Computed values

At the r2SCAN+rVV10 level, the band of the antisymmetric deformation of CH3 bonded to O (6 modes per cell) at the reacting site after the step O-H* + Si(nPr)(OMe)3 → O-Si(OMe)3* + C3H8 on amorphous SiO2 with 4.1 OH/nm² (cell area 1.5 nm²) (remark: such values missed their lab check in r2SCAN+rVV10; one small patch, and a learned potential made the glass; the product may have lower forms) shows a lowest harmonic normal-mode frequency within the band of 1483 cm⁻¹ and a harmonic wave number of the uppermost mode in the band of 1496 cm⁻¹.